formula; space group; method; net magnetic moment μ [μB/atom]
K5Ni2O6; Cm; r2SCAN; 0.0
SrAs3; C2/m; r2SCAN; 0.0